| Formula | Space group | Case | Theory | Density of states within about 0.2 eV of the Fermi level [states/eV per atom] |
|---|---|---|---|---|
| (010)-oriented orthorhombic Ag₂Te₃ surface | #71 | 8.7 Å film | DFT (r2SCAN) | 0.286 |
| (100)-oriented orthorhombic Al₃Pt surface | #62 | 3.4 Å film | DFT (PBEsol) | 0.456 |
| (101)-oriented tetragonal Ir₅W₄Zn surface | #123 | 11.0 Å film | BEEF-vdW | 0.742 |
| (112̄0)-oriented rhombohedral NaS₂Zr surface | #166 | 3.6 Å film | TM | 0.996 |